Sc2PbSnO6 (Pmm2) by SevenNet-l3i5 (machine-learned potential) → ΔE$_f$ -2.00 eV per atom
Co$_2$ZrSi$_6$ (No. 71) by SevenNet-l3i5 (machine-learned potential) → ΔE$_f$ -0.47 eV per atom
Cd$_2$HgSSe$_2$ (No. 119) by revPBE+D3(BJ) → ΔE$_f$ -0.46 eV per atom
PdCo (No. 12) by MACE-MPA-0 (machine-learned potential) → ΔE$_f$ 0.05 eV per atom
TiVSiGe (No. 25) by PBEsol → ΔE$_f$ -0.42 eV per atom
wurtzite aluminum phosphide by r2SCAN → ΔE$_f$ -0.74 eV per atom [measured: AlP (F-43m): formation enthalpy = -166.5 kJ/mol (single crystal, 298 K)]
La$_2$PbSnO$_6$ (No. 148) by MACE-MPA-0+D3(BJ) (machine-learned potential) → ΔE$_f$ -2.60 eV per atom
HfTa$_2$MoC$_4$ (No. 160) by PBEsol → ΔE$_f$ -0.60 eV per atom
Sr2InTaO6 (C2/m) by SevenNet-0+D3(BJ) (machine-learned potential) → ΔE$_f$ -2.81 eV per atom
Ba$_2$TiNbTe$_6$ (No. 164) by LDA (remark: doubtful: it includes the strain energy of another functional's geometry) → ΔE$_f$ -1.03 eV per atom
ZrNb$_2$N$_3$ (No. 139) by PBEsol → ΔE$_f$ -1.46 eV per atom
yttrium nickel borocarbide (No. 139) by rSCAN (remark: doubtful: it includes the strain energy of another functional's geometry) → ΔE$_f$ -0.59 eV per atom
YGaAlN$_3$ (No. 8) by PBEsol → ΔE$_f$ -1.23 eV per atom
zinc-blende aluminum arsenide by PBEsol → ΔE$_f$ -0.44 eV per atom [measured: formation enthalpy = -116.3 kJ/mol (cubic, 298 K)]
NbPtSi$_2$ (No. 47) by PET-OMAD-S (machine-learned potential) → ΔE$_f$ -0.61 eV per atom
Ni7Al2Ge2 (P-6m2) by PBEsol → ΔE$_f$ -0.41 eV per atom